Simulation summary

1. cubic Ti-Ta-Nb-Rh compound TiTaNbRh in F-43m, no. 216, constrained to the TiTaMoRh lattice: DFT (PBEsol) calculated energy band gap 0.00 eV